post-reaction complex of the gas-phase protolysis Mo(CH2CHCH2)4 + HI → Mo(CH2CHCH2)3I + CH3CHCH2, S = 0; ωB97X-D3(BJ); Mo–C separation for the bond that undergoes scission in the reaction 4.26 Å; Mayer bond order for the molybdenum–carbon bond that undergoes cleavage in the reaction 0.00; H–I separation for the bond that undergoes scission in the reaction 3.27 Å; Mayer bond order for the hydrogen–iodine bond that undergoes cleavage in the reaction 0.00; Mo–I separation for the bond created by the reaction 2.73 Å; Mayer bond order for the molybdenum–iodine bond established in the course of the reaction 1.04
gas-phase protolysis MoHCp(CO)3 + HCOOH → MoH(HCOO)(CO)3 + CpH; ωB97X-D3(BJ); Mo–C bond distance (reacting bond, first reactant) 2.31 Å; Mo–C Mayer bond order in the first reactant (reacting bond) 1.96; Hirshfeld partial charge on the Mo atom of the first reactant 0.30 e; H–O bond length (reacting bond, second reactant) 0.97 Å; H–O Mayer bond order in the second reactant (reacting bond) 0.95